Compound & Space group & System & Method & Remark & Result \\
\hline
TiSi$_{2}$ & Fddd & freestanding (111) thin film (t = 0.87 nm), with a the shortest axis and c the longest, 14 atomic layers, both faces Si-terminated and cut 0.28 Å above the next Si layer, with 4.4 H atoms/nm² adsorbed in an ordered layer on the top face, 300 K, current along [10-1] & r2SCAN & not checked against measurements & ballistic conductance per unit width at E − E$_{F}$ = -0.2 eV 4.42 G₀/nm; ballistic conductance per unit width at E − E$_{F}$ = -0.1 eV 4.03 G₀/nm; ballistic conductance per unit width at E − E$_{F}$ = +0.1 eV 3.81 G₀/nm; ballistic conductance per unit width at E − E$_{F}$ = +0.2 eV 3.43 G₀/nm \\
dissociation of adsorbed CHCHCHCHCHCCHCH into adsorbed CHCHCHCHCCHCH and CH on Al/Cu-terminated η2-CuAl(001) (axis setting b < c < a) & - & - & r²SCAN+rVV10//rev-vdW-DF2 & the same calculation in rev-vdW-DF2 missed its lab check & E$_{a}$ from the adsorbed reactant 1.34 eV \\
hydroxylated m-ZrO$_{2}$(001) surface at a bridging OH coverage of 7.5 nm⁻² & - & band of the bend of OH bonded to two Zr (the 2nd highest in wavenumber of 4 such; one mode per cell) at the reacting site after the step O-H* + MoO2Cl2 → O-MoO2Cl* + HCl, 1.1 nm² cell & PBEsol & not checked against measurements; the product may have lower forms; rough, from few k-points & in-plane IR intensity per cell (x + y) 140 km/mol \\
reaction Ni(acac)2* → Ni(CH3C(O)CHC(CH2)O)(acac)* + H* on Ni/Si-terminated NiSi(111) precovered with 7.8 Ni per nm² & - & 1.54 nm² cell, acac: acetylacetonate & rev-vdW-DF2 & this method missed its lab check on clean surfaces' barriers; it binds differently on the clean surface & change in apparent activation energy relative to the clean surface, both measured from the gas phase 0.12 eV \\